Computed values

the ZnNi₂Co(110) surface in No. 123 (5.3 Å thick film) was studied in r2SCAN meta-GGA, where its work function Φ equals 4.71 eV. Within DFT-LDA, a neutral Sn vacancy (site 3 of 3) in TiSn3S6Se2 in P3m1 (36-atom cell, from the pure elements) (remark: doubtful: it includes the strain energy of another functional's geometry) is found to have a formation enthalpy of 4.23 eV. The (100) surface of YHf2Zr3N6 in C2/m (20.6 Å film) was studied in HISS, where its work function Φ equals 1.98 eV. SnBiSe in P3m1 was studied in rVV10, where its formation energy from the elements equals -0.28 eV per atom.